r2SCAN+rVV10 run on clean Ru(0001) surface, (1-ethyl-1,4-cyclohexadiene)(ethylbenzene)ruthenium adsorbed on a full inhibitor layer of acetic acid (bound by AcOH → C2H3O2* + ½ H2; 7.6 per nm²), surface cell area 1.57 nm² finished: minimum molecule–inhibitor H–H distance = 2.33 Å, precursor Ru height relative to the top of the undisturbed layer (highest heavy atom) = 4.9 Å, net molecular charge in the adsorbed state (Bader partitioning) = 0.01 e
r2SCAN+rVV10 run on bare W(110), bis(cyclopentadienyl)dimethylhafnium adsorbed on a full inhibitor layer of bis(dimethylamino)dimethylsilane (bound by SiMe2(NMe2)2 → SiC4H12N* + C2H6N*; 1.3 per nm²), 1.48 nm² cell finished: minimum molecule–inhibitor H–H distance = 2.10 Å, precursor Hf height relative to the top of the undisturbed layer (highest heavy atom) = 3.2 Å, net molecular charge in the adsorbed state (Bader partitioning) = -0.02 e